Calculated properties

According to HSE06, electrons in PrAsO4 (I41/a) has a thermoelectric power at 900 K and a carrier density of 1e+18 cm⁻³ of -767 μV/K, a thermoelectric power at 900 K and a carrier density of 1e+19 cm⁻³ of -569 μV/K, a thermoelectric power at 900 K and a carrier density of 1e+20 cm⁻³ of -372 μV/K and a thermoelectric power at 900 K and a carrier density of 1e+21 cm⁻³ of -181 μV/K.

According to HSE06+SOC, mobile holes (h⁺) in ordered Hg0.5Cd0.5Te (#8) has a thermoelectric power at 900 K and a carrier density of 1e+18 cm⁻³ of -55 μV/K, a thermoelectric power at 900 K and a carrier density of 1e+19 cm⁻³ of 374 μV/K, a thermoelectric power at 900 K and a carrier density of 1e+20 cm⁻³ of 218 μV/K and a thermoelectric power at 900 K and a carrier density of 1e+21 cm⁻³ of 74 μV/K.

According to HSE06+SOC, electron transport in α-beryllium sulfate has a thermoelectric power at 900 K and a carrier density of 1e+18 cm⁻³ of -568 μV/K, a thermoelectric power at 900 K and a carrier density of 1e+19 cm⁻³ of -370 μV/K and a thermoelectric power at 900 K and a carrier density of 1e+20 cm⁻³ of -183 μV/K.

According to HSE06+SOC, electron transport in ZnBe2S3 (#43) has a thermoelectric power at 900 K and a carrier density of 1e+18 cm⁻³ of -606 μV/K, a thermoelectric power at 900 K and a carrier density of 1e+19 cm⁻³ of -410 μV/K, a thermoelectric power at 900 K and a carrier density of 1e+20 cm⁻³ of -228 μV/K and a thermoelectric power at 900 K and a carrier density of 1e+21 cm⁻³ of -79 μV/K.

According to r2SCAN+U+SOC, holes in Ca2Ni3O8 (C2/m) (remark: The undoped crystal's own electrons and holes change the coefficient by 10 μV/K or more up to 10¹⁹ per cm³ at 900 K, and the second set's often at heavier doping and lower temperature too. Those values hang on the gap, and on giving electrons and holes the same relaxation time. HSE06 gives these bands a gap of 2.47 eV) has a thermoelectric power at 900 K and a carrier density of 1e+18 cm⁻³ of 88 μV/K, a thermoelectric power at 900 K and a carrier density of 1e+19 cm⁻³ of 564 μV/K, a thermoelectric power at 900 K and a carrier density of 1e+20 cm⁻³ of 398 μV/K and a thermoelectric power at 900 K and a carrier density of 1e+21 cm⁻³ of 204 μV/K.

According to r2SCAN+SOC, electrons in SrIn (Fdd2) (remark: The undoped crystal's own electrons and holes change the coefficient by 10 μV/K or more up to 10²⁰ per cm³ at 300 K, up to 10²⁰ at 600 K and up to 10²¹ at 900 K, and the second set's often at heavier doping and lower temperature too. Those values hang on the overlap, and on giving electrons and holes the same relaxation time. r2SCAN can close a real gap. HSE06 gives these bands no gap) has a thermoelectric power at 900 K and a carrier density of 1e+18 cm⁻³ of -70 μV/K, a thermoelectric power at 900 K and a carrier density of 1e+19 cm⁻³ of -71 μV/K, a thermoelectric power at 900 K and a carrier density of 1e+20 cm⁻³ of -78 μV/K and a thermoelectric power at 900 K and a carrier density of 1e+21 cm⁻³ of -86 μV/K.

According to r2SCAN+SOC, mobile holes (h⁺) in Ba2CaS3 (#164) has a thermoelectric power at 900 K and a carrier density of 1e+18 cm⁻³ of 757 μV/K, a thermoelectric power at 900 K and a carrier density of 1e+19 cm⁻³ of 559 μV/K, a thermoelectric power at 900 K and a carrier density of 1e+20 cm⁻³ of 364 μV/K and a thermoelectric power at 900 K and a carrier density of 1e+21 cm⁻³ of 188 μV/K.

According to HSE06+SOC, mobile holes (h⁺) in SrCa8Sb6 (#148) has a thermoelectric power at 900 K and a carrier density of 1e+18 cm⁻³ of 576 μV/K, a thermoelectric power at 900 K and a carrier density of 1e+19 cm⁻³ of 379 μV/K, a thermoelectric power at 900 K and a carrier density of 1e+20 cm⁻³ of 194 μV/K and a thermoelectric power at 900 K and a carrier density of 1e+21 cm⁻³ of 64 μV/K.

According to r2SCAN+SOC, mobile holes (h⁺) in Sn2Ta2O7 (#227) (remark: The undoped crystal's own electrons and holes change the coefficient by 10 μV/K or more up to 10¹⁸ per cm³ at 900 K, and the second set's often at heavier doping and lower temperature too. Those values hang on the gap, and on giving electrons and holes the same relaxation time. r2SCAN usually makes a gap too narrow. HSE06 gives these bands a gap of 2.27 eV; The holes are so heavy that they may hop rather than move in bands, which the calculation assumes) has a thermoelectric power at 900 K and a carrier density of 1e+18 cm⁻³ of 745 μV/K, a thermoelectric power at 900 K and a carrier density of 1e+19 cm⁻³ of 631 μV/K, a thermoelectric power at 900 K and a carrier density of 1e+20 cm⁻³ of 433 μV/K and a thermoelectric power at 900 K and a carrier density of 1e+21 cm⁻³ of 230 μV/K.

According to HSE06+SOC, mobile holes (h⁺) in YSi3N5 (#19) has a thermoelectric power at 900 K and a carrier density of 1e+18 cm⁻³ of 806 μV/K, a thermoelectric power at 900 K and a carrier density of 1e+19 cm⁻³ of 608 μV/K, a thermoelectric power at 900 K and a carrier density of 1e+20 cm⁻³ of 409 μV/K and a thermoelectric power at 900 K and a carrier density of 1e+21 cm⁻³ of 211 μV/K.

According to r2SCAN+SOC, holes in HgGa2Se2 (R-3m) has a thermoelectric power at 900 K and a carrier density of 1e+18 cm⁻³ of 616 μV/K, a thermoelectric power at 900 K and a carrier density of 1e+19 cm⁻³ of 418 μV/K, a thermoelectric power at 900 K and a carrier density of 1e+20 cm⁻³ of 228 μV/K and a thermoelectric power at 900 K and a carrier density of 1e+21 cm⁻³ of 96 μV/K.

At the r2SCAN+SOC level, mobile holes (h⁺) in KNa3WO5 (#12) (remark: The holes are so heavy that they may hop rather than move in bands, which the calculation assumes) shows a thermoelectric power at 900 K and a carrier density of 1e+18 cm⁻³ of 853 μV/K, a thermoelectric power at 900 K and a carrier density of 1e+19 cm⁻³ of 655 μV/K, a thermoelectric power at 900 K and a carrier density of 1e+20 cm⁻³ of 456 μV/K and a thermoelectric power at 900 K and a carrier density of 1e+21 cm⁻³ of 258 μV/K.

According to HSE06+SOC, electron transport in cubic perovskite rubidium magnesium fluoride (#221) has a thermoelectric power at 900 K and a carrier density of 1e+18 cm⁻³ of -539 μV/K, a thermoelectric power at 900 K and a carrier density of 1e+19 cm⁻³ of -342 μV/K and a thermoelectric power at 900 K and a carrier density of 1e+20 cm⁻³ of -159 μV/K.

At the HSE06+SOC level, electron transport in AgCd2AlS4 (#121) shows a thermoelectric power at 900 K and a carrier density of 1e+18 cm⁻³ of -441 μV/K, a thermoelectric power at 900 K and a carrier density of 1e+19 cm⁻³ of -248 μV/K and a thermoelectric power at 900 K and a carrier density of 1e+20 cm⁻³ of -93 μV/K.

At the HSE06+SOC level, electron transport in NaCuTiS3 (#62) shows a thermoelectric power at 900 K and a carrier density of 1e+18 cm⁻³ of -197 μV/K, a thermoelectric power at 900 K and a carrier density of 1e+19 cm⁻³ of -500 μV/K, a thermoelectric power at 900 K and a carrier density of 1e+20 cm⁻³ of -318 μV/K and a thermoelectric power at 900 K and a carrier density of 1e+21 cm⁻³ of -125 μV/K.

At the r2SCAN+SOC level, mobile holes (h⁺) in NiPdSi (#189) (remark: The undoped crystal's own electrons and holes change the coefficient by 10 μV/K or more up to 10²¹ per cm³ at 300 K, up to 10²¹ at 600 K and up to 10²¹ at 900 K, and the second set's often at heavier doping and lower temperature too. Those values hang on the overlap, and on giving electrons and holes the same relaxation time) shows a thermoelectric power at 900 K and a carrier density of 1e+18 cm⁻³ of 23 μV/K, a thermoelectric power at 900 K and a carrier density of 1e+19 cm⁻³ of 23 μV/K, a thermoelectric power at 900 K and a carrier density of 1e+20 cm⁻³ of 23 μV/K and a thermoelectric power at 900 K and a carrier density of 1e+21 cm⁻³ of 23 μV/K.

At the HSE06+SOC level, holes in CsCu2Sc3Te6 (C2/m) shows a thermoelectric power at 900 K and a carrier density of 1e+18 cm⁻³ of 108 μV/K, a thermoelectric power at 900 K and a carrier density of 1e+19 cm⁻³ of 247 μV/K and a thermoelectric power at 900 K and a carrier density of 1e+20 cm⁻³ of 144 μV/K.

At the r2SCAN+SOC level, mobile holes (h⁺) in chalcopyrite lithium indium telluride shows a thermoelectric power at 900 K and a carrier density of 1e+18 cm⁻³ of 657 μV/K, a thermoelectric power at 900 K and a carrier density of 1e+19 cm⁻³ of 460 μV/K, a thermoelectric power at 900 K and a carrier density of 1e+20 cm⁻³ of 268 μV/K and a thermoelectric power at 900 K and a carrier density of 1e+21 cm⁻³ of 108 μV/K.

According to r2SCAN+SOC, mobile holes (h⁺) in KYO2 (#166) has a thermoelectric power at 900 K and a carrier density of 1e+18 cm⁻³ of 904 μV/K, a thermoelectric power at 900 K and a carrier density of 1e+19 cm⁻³ of 706 μV/K, a thermoelectric power at 900 K and a carrier density of 1e+20 cm⁻³ of 508 μV/K and a thermoelectric power at 900 K and a carrier density of 1e+21 cm⁻³ of 312 μV/K.

At the HSE06 level, electrons in LiErGe (P-62m) shows a thermoelectric power at 900 K and a carrier density of 1e+18 cm⁻³ of -28 μV/K, a thermoelectric power at 900 K and a carrier density of 1e+19 cm⁻³ of -31 μV/K, a thermoelectric power at 900 K and a carrier density of 1e+20 cm⁻³ of -51 μV/K and a thermoelectric power at 900 K and a carrier density of 1e+21 cm⁻³ of -41 μV/K.

At the r2SCAN+SOC level, electron transport in Ba2CaB6O12 (#167) shows a thermoelectric power at 900 K and a carrier density of 1e+18 cm⁻³ of -564 μV/K, a thermoelectric power at 900 K and a carrier density of 1e+19 cm⁻³ of -367 μV/K and a thermoelectric power at 900 K and a carrier density of 1e+20 cm⁻³ of -179 μV/K.

According to HSE06+SOC, electron transport in Te2Se (#160) has a thermoelectric power at 900 K and a carrier density of 1e+18 cm⁻³ of -61 μV/K, a thermoelectric power at 900 K and a carrier density of 1e+19 cm⁻³ of -212 μV/K, a thermoelectric power at 900 K and a carrier density of 1e+20 cm⁻³ of -200 μV/K and a thermoelectric power at 900 K and a carrier density of 1e+21 cm⁻³ of -75 μV/K.

At the r2SCAN+SOC level, holes in C18H12N6O4Zn (C2) (remark: The holes are so heavy that they may hop rather than move in bands, which the calculation assumes) shows a thermoelectric power at 900 K and a carrier density of 1e+18 cm⁻³ of 832 μV/K, a thermoelectric power at 900 K and a carrier density of 1e+19 cm⁻³ of 634 μV/K, a thermoelectric power at 900 K and a carrier density of 1e+20 cm⁻³ of 436 μV/K and a thermoelectric power at 900 K and a carrier density of 1e+21 cm⁻³ of 241 μV/K.

At the r2SCAN+SOC level, electron transport in BiGaSe3 (#40) shows a thermoelectric power at 900 K and a carrier density of 1e+18 cm⁻³ of -626 μV/K, a thermoelectric power at 900 K and a carrier density of 1e+19 cm⁻³ of -436 μV/K, a thermoelectric power at 900 K and a carrier density of 1e+20 cm⁻³ of -253 μV/K and a thermoelectric power at 900 K and a carrier density of 1e+21 cm⁻³ of -107 μV/K.